Calculated properties

SiI2OH* dissociation to SiI2* + OH* on Si-terminated WSi2(112) (tetragonal phase) | rev-vdW-DF2 (remark: not checked against measurements; a pose with a barely broken bond is lower) | reaction energy (each species adsorbed separately): -0.26 eV
gaseous As(NMe2)3⁺, doublet, cation of: tris(dimethylamino)arsine | ωB97X-D3(BJ) | zero-point energy: 6.786 eV
tetragonal (P42/nmc) Hf0.5Zr0.5O2 co-doped with 3.12 at.% Sc and 3.12 at.% Ta (cation basis), stress-free, one quasi-random Hf15Zr15ScTaO64 cell | r2SCAN meta-GGA (remark: the same calculation in r2SCAN+rVV10 missed its lab check) | energy relative to the polar Pca21 phase: 55.9 meV per formula unit
aqueous cleavage of the B-O bond of [B(OH)3-OSiH3]⁻ (a cluster model of borosilicate glass) by HF with H3O⁺, 3 further explicit waters, etchant at 1 mol/L, its parts already together, dissociative path | r²SCAN-D4/SMD//B3LYP-D4 (remark: this method missed its lab check) | Gibbs energy barrier at 25 °C (largest rise from the reactants or any minimum reached first): 28.3 kJ/mol | log10 of the Eyring rate per bond in s⁻¹ (25 °C, 1 mol/L of preassociated etchant): 7.8
α-cristobalite SiO2(101) surface with 4.9 single silanols/nm², etch step (*O)3SiF + HCl(g) + H2O(g) → (*O)2SiClF + *OH + H2O(g) (HCl breaking the Si-O back bond, with H2O as the proton's relay), 1.63 nm² cell | RPBE//r²SCAN+rVV10 (remark: not checked against measurements) | co-adsorption energy of both molecules before reaction (negative if bound): -0.38 eV | reaction energy (from the separated reactants to the separated products): 1.19 eV | reaction energy (from the separated reactants to the separated products, at the best site found): 0.49 eV | reaction energy (from the separated reactants to the adsorbed products, before desorption): 1.01 eV
L12 Al3Sc (Pm-3m), Ti on Sc's site | RPBE (remark: not checked against measurements) | relaxation volume: -7.0 Å³ | slope of the formation energy with tensile biaxial strain in the (001) plane: 56 meV/% | slope of the formation energy with tensile strain under uniaxial stress along [100]: 23 meV/%
Ca-Zr co-doped h-BN-like GaN (25% Ca, 25% Zr of cation sites), constrained to be planar, stress-free, one quasi-random Ga24Ca12Zr12N48 cell | r2SCAN meta-GGA (remark: not checked against measurements) | energy relative to the wurtzite phase: 136.0 meV per formula unit
Al2O3 on As-terminated GaAs(001), As atom (bonded to 2 Al at 2.42 to 2.47 Å and 2 Ga at 2.55 to 2.56 Å; 0.7 Å into the GaAs from the interface) in a stack | HSE06 ΔSCF (remark: atoms' shifts narrowly missed their lab check; one small model of the interface) | core-level As 3d binding-energy shift (relative to the mean line inside the GaAs): 0.31 eV
bare (100)-oriented silicon surface with asymmetric dimers in a primitive (2×2) pattern, N atom (in NH2; bonded to 2 H, and to Si of the surface; one of 2 alike) of reacted N2H4 (split into 2 × NH2 (on Si)), coverage 0.85 per nm² | r²SCAN on r²SCAN+rVV10 geometries (remark: other products may be lower) | Bader charge of N (ground state): -1.64 e | Bader charge of N (with the core hole, counting its charge): -1.41 e | adsorbate's gain of Bader electrons with the core hole (which overstates the charge transfer): 0.24
dissociation of adsorbed RhCl(CO)2 into adsorbed Rh(CO)2 and Cl on CO-precovered Rh(111) (7.9 CO per nm²), 1.01 nm² cell | optB88-vdW//rev-vdW-DF2 (remark: the same calculation in rev-vdW-DF2 missed its lab check on clean surfaces' barriers; the barrier may be too high, as the path starts above the reactants' lowest state; the layer rearranges into a higher form than its reference, and a lower one may exist; any barrier to entering the layer is left out) | energy of the transition state relative to the gas-phase reactant: -1.99 eV
polar orthorhombic (Pca21) ZrO2 with Sr on 3.12% of the cation sites and compensating vacancies on 1.56% of the O sites, (001) film at -2% biaxial strain, one quasi-random Zr31SrO63 cell, single domain, axis 1 the long one and 3 along the polarization as counted from fluorite | r2SCAN meta-GGA (remark: not checked against measurements) | elastic constant C11: 410 GPa | elastic constant C22: 365 GPa | elastic constant C33: 388 GPa | elastic constant C23: 137 GPa | elastic constant C13: 128 GPa | elastic constant C12: 179 GPa
monoclinic HfO2 (P21/c), Al on Hf's site, net spin 1 μB at charge 0 and 0 μB at charge -1 | r2SCAN meta-GGA (remark: the same atoms are lower as another defect; the host also self-traps holes; from an extrapolated curve; such barriers missed their lab check, and real ones can be far lower) | classical capture barrier from the configuration-coordinate curves (hole capture at charge -1): 0.10 eV | Marcus capture barrier (hole capture at charge -1): 0.12 eV